Computed values

Compound, Symmetry, Theory, Result
In8CoHo2, P4/mmm, r2SCAN, bulk modulus 67 GPa
TiZrTe4, P2/m, r2SCAN+rVV10, absorption of a small sphere in water (400 to 700 nm) 16 μm²/μm³; absorption of a small sphere in water (700 to 1350 nm) 5.8 μm²/μm³